Simulation summary

Crystal  Symmetry  Method  Formation enthalpy [eV/atom]
Cl₂Cs₂I₂Pd  Cmce, no. 64  r2SCAN+rVV10  -1.4
NdSiTe₃  R3̄, no. 148  PBE  -0.8